First-principles data

Task: estimate the r2SCANh result for monoclinic AgZnGaSe3 [Cm].
Answer: theoretical largest energy gap near the Fermi level 1.155 eV and theoretical E_LUMO − E_HOMO 1.155 eV

Q: What does optB88-vdW give for a neutral Ta monovacancy (VTa) (next to 1 Ni and 3 Ru) in rhombohedral Ta2RuNiSi2 [R3m] (24-atom cell) (remark: doubtful: the moment doesn't fit the electron count, so bands are partly filled on this k-mesh)?
A: The theoretical largest energy gap near the Fermi level is 0.349 eV and the theoretical E_LUMO − E_HOMO is 0.000 eV.

Q: What does GW (G0W0@r2SCAN) give for Se substituting for S in AgPS [Pnma] (1 in 8)?
A: The theoretical largest energy gap near the Fermi level is 0.669 eV and the theoretical E_LUMO − E_HOMO is 0.669 eV.

Q: What does HSE give for a neutral Se monovacancy (VSe) (site 2 of 3) in a sheet of In4S2Se3Te (20-atom cell)?
A: The theoretical largest energy gap near the Fermi level is 1.129 eV and the theoretical E_LUMO − E_HOMO is 1.129 eV.